{"formula": "tetragonal ordered Ga₀.₅Al₀.₅P", "sg": "P4̄m2, no. 115", "case": "(112) facet, terminated by GaAlP₂ over GaAlP₂, from the bulk band edges", "xc": "HSE", "CBM depth below vacuum [eV]": 3.71}
{"formula": "fergusonite lutetium orthoniobate", "case": "oxygen vacancy hopping, ion charge: -2, path: the easiest that leads in all three directions", "xc": "r2SCAN on a learned potential's paths", "E_m (3D) [eV]": 0.79}
{"formula": "clausthalite (lead monoselenide)", "case": "vacant selenium site, in the growth that favours it most", "xc": "r2SCAN+rVV10 with HSE06 band edges", "remark": "further charges may be stable", "formation energy with the Fermi level at midgap [eV]": 0.86}
{"formula": "Cu2CdSiTe2S2", "sg": "Fmm2", "case": "N on Te's site", "xc": "r2SCAN with HSE06 band edges", "(-/0) acceptor level above the valence band [eV]": 0.14, "(-/0) acceptor level below the conduction band [eV]": 1.03}
{"formula": "tetragonal Mg₂Pt", "sg": "I4/mcm, no. 140", "case": "(101) facet, terminated by Mg over Pt", "xc": "r²SCAN", "shift of the outer Mg atoms toward the vacuum, relative to the slab midplane [angstrom]": -0.01}
{"formula": "zinc-blende gallium monophosphide", "case": "complex of a vacant gallium site and cadmium on the gallium site", "xc": "r²SCAN", "remark": "Cd_Ga–v_Ga can rearrange into a lower defect", "ΔE relative to the closest pair (lowest found, q = -4, d = 5.45 Å) [eV]": -0.25}
{"formula": "K2NiF4-type dicalcium germanate", "case": "vacant oxygen site, site 4e at 0 0 0.16, in the growth that favours it most", "xc": "r2SCAN with HSE06 band edges", "remark": "further charges may be stable", "formation energy with the Fermi level at midgap [eV]": 1.07}
{"formula": "orthorhombic C₆H₂Cl₄InN₂S₄", "sg": "Cmcm, no. 63", "case": "(001) facet, terminated by 0.5 Cl (out of S₂Cl) over half a layer of InCl₂, N, S₂Cl₀.₅ (out of S₂Cl), 2 C, C₂H₂, 2 C and S₂Cl, from the bulk band edges", "xc": "r2SCAN+rVV10", "VBM depth below vacuum [eV]": 6.62}
{"formula": "C12H8Hg2I4N6", "sg": "P-1", "case": "(111) surface, ending in I (out of C2N2I) over I, Hg, 2 H, H, C2N2 (out of C2N2I) and CN, from the bulk band edges", "xc": "HSE", "VBM depth below vacuum [eV]": 7.06}
{"formula": "rhombohedral AsCuGeS", "sg": "R3m, no. 160", "case": "magnesium on the copper site", "xc": "r2SCAN with HSE06 band edges", "(0/+) donor level above the valence band [eV]": 0.37, "(0/+) donor level below the conduction band [eV]": 0.02}
{"formula": "hexagonal Co₃W", "sg": "P6̄m2, no. 187", "case": "(0001) facet, terminated by Co over Co and W", "xc": "r²SCAN", "work function φ [eV]": 4.58}
{"formula": "1T-hafnium(IV) selenide", "case": "tantalum on the hafnium site", "xc": "r2SCAN+rVV10 with HSE06 band edges", "number of unpaired electrons in the +1 charge state": 0.00, "number of unpaired electrons in the 0 charge state": 1, "number of unpaired electrons in the -1 charge state": 2}